First-principles data

Formula; Theory; Remark; Forward activation barrier from the adsorbed reactant [eV]
CH2C(C)C(C)CHCHCC(a) → CH2C(C)C(C)CHCHC(a) + C(a) on the ruthenium (0001) surface; RPBE//rev-vdW-DF2; -; 0.97
reaction Mo((CH3)3CN)2(CH3NCH2)(N(CH3)2)* → Mo((CH3)3CN)2(N(CH3)2)* + CH3NCH2* on Mo(111); rev-vdW-DF2; "this method missed its lab check; the barrier may be too low, as DFT didn't follow the whole path"; 0.16
decomposition of adsorbed CHCHCO to adsorbed C2H2 and adsorbed CO on the Rh(211) surface; optB88-vdW//rev-vdW-DF2; the same calculation in rev-vdW-DF2 missed its lab check; 0.51
cyclo[CCH2CH2CHCH(O)CH2CH2CH]_ads → cyclo[CCCH2CH2CH(O)CHCH2CH2]_ads + H_ads at the iridium (211) surface; r²SCAN+rVV10//rev-vdW-DF2; the same calculation in rev-vdW-DF2 missed its lab check; 0.25
the reaction SiHCl2* → SiHCl* + Cl* on Si-terminated CoSi2(111); optB88-vdW//rev-vdW-DF2; the same calculation in rev-vdW-DF2 missed its lab check; 0.25